{"formula": "Ba2PtAl intermetallic", "sg": "R3m", "case": "(11-20) surface plane, 8.9-Å-thick slab", "xc": "HSEsol", "work function Φ [eV]": 2.57}
{"formula": "SrZn11 intermetallic", "sg": "I4_1/amd", "case": "Au dopant on a Zn site (AuZn) (site 1 of 3), substituted fraction x = 1/22", "xc": "r2SCAN", "cell length a [Å]": 10.64, "length of lattice vector c [Å]": 6.777, "average bond length at the dopant site (12 nearest neighbors) [Å]": 2.855, "change in cell volume per atom [%]": 0.505}
{"formula": "ZrTiGeSi3", "sg": "C222_1", "case": "neutral Si monovacancy (VSi) (14-fold site), 36-atom simulation cell, with respect to the elemental phases", "xc": "AM05", "remark": "doubtful: it includes the strain energy of another functional's geometry", "defect formation energy [eV]": 2.81}
{"formula": "CaSiN2", "sg": "I-42d", "case": "(110) surface, 3.7 Å film", "measured": "bulk CaSiN2 (orthorhombic, Pbca): optical gap 4.16 eV (powder, diffuse reflection spectrum)", "xc": "MS1", "theoretical energy band gap [eV]": 2.46}
{"formula": "Sn2HgS3 (tin mercury sulfide)", "sg": "I4/mmm", "case": "(0 0 1) surface plane, 17.7-Å-thick slab", "xc": "LDA", "remark": "doubtful: it includes the strain energy of another functional's geometry", "surface formation energy [J m-2]": 0.30}
{"formula": "Li2Ga2SeS3", "sg": "C2", "xc": "WC", "remark": "doubtful: it includes the strain energy of another functional's geometry", "mixing enthalpy with respect to I-42d LiGaS2 and I-42d LiGaSe2 [meV/atom]": 3.015}
{"formula": "Ba2Ag2AsSb", "sg": "P-6m2", "case": "(11-20) surface, 4.7 Å film", "xc": "PBEsol", "ionisation energy [eV]": 3.60}
{"formula": "BeCdSe2", "sg": "Pmn21", "case": "(100) surface, 9.7 Å film", "xc": "r²SCAN+SOC", "remark": "doubtful: it includes the strain energy of another functional's geometry", "surface formation energy [J m-2]": 0.33}